r2SCAN meta-GGA predicts that A15 Mo3Os in Pm-3n has a √⟨v_F²⟩ of 4.14 10⁵ m/s, a plasma frequency along the a axis of 5.09 eV, an ω<sub>p</sub>,b of 5.09 eV and an ω<sub>p</sub> (E ∥ c) of 5.09 eV.